Simulation summary

Task: estimate the MS-B86bl result for Cu2MgCl4 (P-42m).
Answer: atomic volume 23.5 Å³ per atom

Q: What does PET-MAD-S 1.6+D3(BJ) (machine-learned potential) give for magnesium cadmium zinc selenide (MgCdZn2Se4) (P-42m) (remark: without LO-TO splitting)?
A: The highest phonon wavenumber at q = 0 (without LO–TO splitting) is 309 cm-1.

Q: What does DFT-PBEsol give for CdPb3Se3Te (R3m)?
A: The atomic volume is 30.8 Å³ per atom.

Q: What does MS2 give for Re2CoGa intermetallic (F-43m)?
A: The net spin moment is 0.45 Bohr magnetons per atom.

Task: estimate the optB88-vdW result for Pb3Sn3S2Se4 (P-3m1) (remark: doubtful: it includes the strain energy of another functional's geometry).
Answer: ΔEf -0.59 eV per atom

Task: estimate the DFT (r2SCAN) result for Ta5VPd4 (Cmmm).
Answer: atomic volume 16.2 Å³ per atom

Task: estimate the DFT-PBEsol result for Cr2Pt3 intermetallic (I4/mmm) (remark: without LO-TO splitting).
Answer: highest phonon wavenumber at q = 0 (without LO–TO splitting) 302 cm-1

Q: What does DFT-PBEsol give for HgCd4SeTe4 (R3m)?
A: The ΔEf is -0.36 eV per atom.

Q: What does DFT (r2SCAN) give for Ge7C9 (P3m1)?
A: The calculated E_gap is 0.00 eV.

Experiment gives unstrained SiO2 (hexagonal) a density of 2650 kg/m³ (298 K).
Task: estimate the hybrid DFT (HSE06) result for silica (C2) (biaxial ε∥ = -1.6%, (010) plane).
Answer: length of lattice vector a 5.021 angstrom, cell length b 8.736 angstrom, lattice constant c 8.231 angstrom, theoretical density 2.212 g/cm³, average nearest-neighbour interatomic distance 1.607 angstrom and smallest first-neighbour distance of silicon 1.603 angstrom

Task: estimate the DFT (r2SCAN) result for Nb2Ni intermetallic (I4/mcm).
Answer: c-axis resistivity scaling figure of merit (ρ0λ) 7.903 10⁻¹⁶ Ω m²

Task: estimate the DFT (r2SCAN) result for Cd3Mg2SeTe4 (R3m).
Answer: conduction-band effective mass 0.16 m_e

Task: estimate the r²SCAN+rVV10 result for InFBrI (R3m).
Answer: conduction-band effective mass 0.22 m_e

Q: What does PBEsol+D3(BJ) give for SrMg6Al2 (P4/mmm)?
A: The ΔEf is -0.05 eV per atom.

Q: What does PET-OMat-S (machine-learned potential) give for CsHS3 (P21)?
A: The atomic volume is 30.3 Å³ per atom.

Q: What does DFT-PBEsol give for Bi4As2Se3S (Cm)?
A: The minimum optical phonon frequency ω_min at the Γ point (imaginary modes negative) is 32.82 cm-1.

Q: What does DFT-PBEsol give for MgCd3SeTe3 (P3m1) (+1.5% axial strain along [11-20] at fixed cross-section)?
A: The elastic strain energy is 1.344 meV/atom and the longitudinal stress in uniaxial tension (+) or compression (−) is 0.878 GPa.

Task: estimate the PET-OMAD-S (machine-learned potential) result for mercury copper selenide (HgCuSe2) (P3m1).
Answer: elastic stiffness c44 10.20 GPa, isotropic Poisson ratio (VRH) 0.405, polycrystalline longitudinal sound velocity 3.200 km/s, vt (polycrystal) 1.278 km/s and elastic Debye temperature θD 150.1 K

Task: estimate the DFT (r2SCAN) result for ScCo2Al (Fm-3m) (on the lattice of ScCo2Sn).
Answer: net spin moment 0.01 Bohr magnetons per atom

Q: What does DFT (LDA) give for ruthenium aluminum silicide (Ru3Al2Si) (Cmmm)?
A: The mean density of states in a window of roughly ±0.2 eV centred on EF is 0.585 states/eV per atom.

Task: estimate the DD-r²SCANH result for Rb4SeTe (P4/mmm) (constrained to the K4SeTe lattice).
Answer: calculated lowest direct bandgap 3.862 eV

Task: estimate the hybrid DFT (HSE06) result for Pt6CdAg3 (Pm) (+2.25% biaxial strain in the (010) plane).
Answer: atomic volume 16.5 Å³ per atom

Q: What does WC give for SbAlNP (P2221) (constrained to the GaAlNP lattice)?
A: The calculated E_gap is 0.00 eV.

Task: estimate the DFT (LDA) result for MgAs2O6 (P-31m).
Answer: atomic volume 10.0 Å³ per atom

Task: estimate the PET-OMAD-S (machine-learned potential) result for SrAgI5Br (P1).
Answer: minimum optical phonon frequency ω_min at the Γ point (imaginary modes negative) 21.32 cm-1

Task: estimate the HSE06+BSE result for cesium potassium gallium fluoride (Cs2KGaF6) (Fm-3m) (constrained to the Rb2KGaF6 lattice).
Answer: exciton binding energy (lowest direct state) 1.784 eV, spectral position of the lowest-energy bright exciton 7.560 eV and real part of the complex refractive index at 589 nm with excitonic effects 1.573

Task: estimate the DFT-PBEsol result for TaNb3P3N (Cm).
Answer: mean density of states in a window of roughly ±0.4 eV centred on EF 0.217 states/eV per atom, largest normal-mode wavenumber at the simulation cell's Brillouin-zone center 456.2 cm-1 and mixing energy relative to TaNb3P4 and TaNb3N4 in the Cm structure 153.6 meV/atom

Task: estimate the vdW-DF-C09 result for barium titanium phosphide (BaTiP2) (R-3m) (constrained to the BaZrP2 lattice).
Answer: mean density of states in a window of roughly ±0.2 eV centred on EF 0.276 states/eV per atom and average electron speed at the Fermi level 4.658 10⁵ m/s

Q: What does PET-MAD-S 1.6 (machine-learned potential) give for vanadium tungsten germanide (VWGe4) (C2/m)?
A: The atomic volume is 14.7 Å³ per atom.

Task: estimate the LAK result for Ga2Al2N3As (Pmm2) (remark: doubtful: it includes the strain energy of another functional's geometry).
Answer: ΔEf -0.70 eV per atom

Task: estimate the DFT (r2SCAN) result for vanadium hafnium niobium carbide (VHf2NbC4) (Pmmm).
Answer: mean density of states in a window of roughly ±0.2 eV centred on EF 0.373 states/eV per atom

Task: estimate the hybrid DFT (HSE06) result for lanthanum palladium zinc oxide (La2PdZnO6) (R-3).
Answer: calculated lowest direct bandgap 3.151 eV and hole eff. mass (directional harmonic avg.) 2.560 m_e